Simulation summary

GeTe2 (I-42d)
functional: HSE06 + spin-orbit coupling
intrinsic Seebeck coefficient at room temperature: -4 μV K⁻¹

V3Al2 (C2/c)
functional: DFT (r2SCAN)
energy above hull (E_hull): 133 meV atom⁻¹

B1 BaO, Cl incorporated on the O sublattice, growth conditions most conducive to defect formation
functional: r2SCAN with HSE06 band edges
remark: further charges may be stable
formation energy at the VBM for charge state +1: -2.21 eV
formation energy at the VBM for charge state 0: 1.12 eV

orthorhombic Co2Ni5Ir intermetallic (Immm, orthorhombic)
functional: r2SCAN + spin-orbit coupling
Co orbital moment for magnetization along the a axis: 0.067 μ_B
Ir orbital moment for magnetization along the a axis: 0.074 μ_B
orbital moment μ_L of Ir for spins parallel to the c axis: 0.109 μ_B

orthorhombic CoIrGe (cobalt iridium germanide) (Pnma, orthorhombic)
functional: DFT (r2SCAN)
principal component of the electric field gradient at the iridium site: 7.57 ×10²¹ V/m²
EFG asymmetry parameter η at the Ir site: 0.09

tetragonal C24H20BCs (I-42m, tetragonal)
functional: r2SCAN+rVV10 and r2SCAN
e⁻ polaron eff. mass: 3.0 m0

monoclinic C16H16Au2Cl4CuN10 (C2/m, monoclinic)
functional: r2SCAN+rVV10
Au quadrupolar coupling constant C_Q (absolute value): 610 MHz
highest Au NQR frequency: 312 MHz

orthorhombic TiY2O5, Ti on the Y site, Wyckoff position 4c at (0.14, 0.25, 0.56), growth conditions giving the defect its lowest formation energy
functional: r2SCAN with HSE06 band edges
formation energy at the VBM for charge state -1: 5.92 eV

tetragonal Ba5Sr intermetallic (P4/mmm, tetragonal)
functional: DFT (r2SCAN)
minimum barium–strontium bond distance d_min: 4.33 angstrom
minimum Ba–Ba interatomic distance: 4.44 angstrom

hexagonal La3CuAu2In3 intermetallic (P-62m, hexagonal)
functional: DFT (r2SCAN)
principal component of the electric field gradient at the gold site: 26.5 ×10²¹ V/m²
EFG asymmetry parameter η at the Au site: 0.00

I41md NbP(001) on P-6m2 NbN(10-10)
functional: r2SCAN+rVV10
remark: the work of separation and contact potential missed their lab checks
interfacial work of separation: 2.61 J m⁻²
ΔΦ (NbP relative to NbN): -0.96 eV

ZrVBr6 (P-31m)
functional: r2SCAN + spin-orbit coupling
magnetic anisotropy constant K: 0.017 MJ/m³
magnetocrystalline anisotropy energy: 0.025 meV per magnetic atom

ScTaO4(010)/PbTe(111) heterostructure
functional: r2SCAN+rVV10 with HSE06 band edges
remark: this method missed its lab check
barrier height for electrons going from PbTe to ScTaO4: 2.22 eV

hexagonal ordered Ba0.5Ca0.5Au2 (P6/mmm, hexagonal), 197Au Mössbauer resonance
functional: DFT (r2SCAN)
nuclear quadrupole splitting of Au: 2.45 mm/s
principal component of the electric field gradient at the gold site: 23.1 ×10²¹ V/m²
EFG asymmetry parameter η at the Au site: 0.00

monoclinic Ca2Ta2O7 (calcium tantalum oxide) (C2/m, monoclinic), W incorporated on the Ta sublattice
functional: r2SCAN with HSE06 band edges
remark: further charges may be stable
zero-phonon line energy E_ZPL for capture of a hole by the defect with charge 0: 4.29 eV

C6H6N2OS2 (P21)
functional: r2SCAN+rVV10 shifted to the HSE06 gap
optical absorption edge at 10 μm⁻¹ (direct transitions only): 3.55 eV